Calculated properties

According to DFT (r2SCAN), a Mn dopant on a W site (6-fold site) in hexagonal HfW2 in P63/mmc, #194 (1/24 substitution) has a density of states within about 0.4 eV of the Fermi energy of 0.480 states/eV per atom.

According to DFT (r2SCAN), hexagonal Nb7C3N4 in P-6m2, #187 has a density of states within about 0.4 eV of the Fermi energy of 0.443 states/eV per atom.

At the r²SCAN+rVV10 level, a Si dopant on a Ga site (next to 7 Ga, 6 Ni and 1 Sc) in orthorhombic ScNi5Ga7 in Imm2, #44 (dopant: Si, 7.14%) (remark: doubtful: the average over energy may be far from the value at the Fermi level itself, and can even change the other way) shows a density of states within about 0.4 eV of the Fermi energy of 0.438 states/eV per atom.

According to DFT (r2SCAN), a Sr dopant on a La site in tetragonal La2Rh4AgSb3 in P-4m2, #115 (1/8 substitution) has a density of states within about 0.4 eV of the Fermi energy of 0.585 states/eV per atom.

At the DFT (r2SCAN) level, a Pt dopant on a Cu site (site 2 of 3) in trigonal Co3Ag2Cu3 in P3m1, #156 (dopant: Pt, 16.7%) shows a density of states within about 0.4 eV of the Fermi energy of 0.560 states/eV per atom, a spin polarization near the Fermi level of -50.50 %, a net spin magnetic moment per cell of 11.35 μ_B and a largest local magnetic moment (spin contribution) of 2.043 μ_B.

At the vdW-DF2 level, monoclinic Sc4CN in P2/m, #10 shows a density of states within about 0.4 eV of the Fermi energy of 0.860 states/eV per atom.

According to HSE12s, a neutral Mo vacancy (site 4 of 7) in orthorhombic Ti3Mo13 in Amm2, #38 (periodic cell with 32 atoms) has a density of states within about 0.4 eV of the Fermi energy of 0.638 states/eV per atom.

According to DFT (r2SCAN), a neutral Ir vacancy (site 1 of 2) in orthorhombic CrIr3 in Pmmn, #59 (periodic cell with 32 atoms) has a density of states within about 0.4 eV of the Fermi energy of 0.804 states/eV per atom, a spin polarization near the Fermi level of 20.36 %, a net spin magnetic moment per cell of 6.864 μ_B and a largest local magnetic moment (spin contribution) of 2.046 μ_B.

At the TM level, a Ge dopant on a Sn site in tetragonal AgGaSn2 in P4/mmm, #123 (dopant: Ge, 25%) shows a density of states within about 0.4 eV of the Fermi energy of 0.368 states/eV per atom.

At the DFT-PBEsol level, a neutral Bi vacancy (site 1 of 2) in Ni3Bi2Se2 in C2/m (28-atom cell) shows a density of states within about 0.4 eV of the Fermi energy of 0.457 states/eV per atom.

According to DFT (r2SCAN), orthorhombic Ge5Sn2C in Cmm2, #35 has a density of states within about 0.4 eV of the Fermi energy of 0.137 states/eV per atom.

According to hybrid DFT (HSE06), a neutral Ni interstitial in TaNiTe2 in Pmna (32-atom cell) has a density of states within about 0.4 eV of the Fermi energy of 0.324 states/eV per atom.

At the DFT (r2SCAN) level, orthorhombic La3Al4 in Immm, #71 shows a density of states within about 0.4 eV of the Fermi energy of 0.859 states/eV per atom, a shear modulus (VRH average) of 27.78 GPa, a Young's modulus (Voigt–Reuss–Hill average) of 70.24 GPa, a Poisson's ratio (Voigt–Reuss–Hill average) of 0.264, a polycrystalline longitudinal elastic wave velocity vl of 4.431 km s⁻¹ and a polycrystalline transverse sound velocity of 2.509 km s⁻¹.

According to DFT (r2SCAN), a neutral Nb vacancy (5-fold site) in BaNb5O8 in P4/m (28-atom cell) has a density of states within about 0.4 eV of the Fermi energy of 0.213 states/eV per atom.

At the HISS level, a neutral V vacancy in Zr2V3W in R-3m (24-atom cell) shows a density of states within about 0.4 eV of the Fermi energy of 0.961 states/eV per atom.

According to DFT (LDA), neutral Mg on the Ag site in rhombohedral Mg4RhPd2Ag in R-3m, #166 (periodic cell with 32 atoms) has a density of states within about 0.4 eV of the Fermi energy of 0.405 states/eV per atom.

At the DFT (r2SCAN) level, tetragonal LaPdGa5 in P4/mmm, #123 shows a density of states within about 0.4 eV of the Fermi energy of 0.393 states/eV per atom.

At the DFT-PBEsol level, a Pb dopant on a Mo site (site 2 of 3) in rhombohedral Ti2Mo5 in R-3m, #166 (1/20 substitution) shows a density of states within about 0.4 eV of the Fermi energy of 0.806 states/eV per atom.

According to HSE12s, a neutral Nb vacancy in tetragonal Nb2VSi2 in P4/mbm, #127 (periodic cell with 30 atoms) has a density of states within about 0.4 eV of the Fermi energy of 0.394 states/eV per atom.

At the OFR2 level, a neutral C interstitial in LaPt4Ge12 in Im-3 (34-atom cell) shows a density of states within about 0.4 eV of the Fermi energy of 0.382 states/eV per atom.

At the OFR2 level, neutral Cu on the As site (site 1 of 3) in tetragonal Ca2Pt3CuAs4 in P-4m2, #115 (periodic cell with 30 atoms) shows a density of states within about 0.4 eV of the Fermi energy of 0.407 states/eV per atom.

According to r²SCAN+D3(BJ), rhombohedral Nb4MoSSe9 in R3m, #160 has a density of states within about 0.4 eV of the Fermi energy of 0.319 states/eV per atom, a spin polarization near the Fermi level of -43.78 % and a largest local magnetic moment (spin contribution) of 0.621 μ_B.

According to DFT (r2SCAN), a P dopant on a N site (next to 3 Hf and 3 Sc) in rhombohedral Sc4Hf3TaN8 in R-3m, #166 (1/16 substitution) has a density of states within about 0.4 eV of the Fermi energy of 0.256 states/eV per atom.

According to hybrid DFT (HSE06), neutral Ag on the Au site in tetragonal AuAg2 in I4/mmm, #139 (periodic cell with 27 atoms) has a density of states within about 0.4 eV of the Fermi energy of 0.249 states/eV per atom.